* Ga3NPSb in P3m1, (11-20) surface, 3.7 Å film: r²SCAN+SOC calculated min. direct gap 2.083 eV